First-principles data

(101) surface of α-cristobalite SiO2 with 4.9 Q³ silanols/nm², band of the Si-O stretch of OH bonded to Si (mixed with the motion of the slab's own bonds; 2 modes per cell) at the reacting site before the step O-HfCl3* + iPrOH → O-HfCl2(OiPr)* + HCl (earlier: HfCl4 binds at O-H and loses Cl as HCl), lateral cell size 1.6 nm² by rev-vdW-DF2 (remark: such values missed their lab check in r2SCAN+rVV10) -> harmonic wavenumber (intensity-weighted mean) 957 cm-1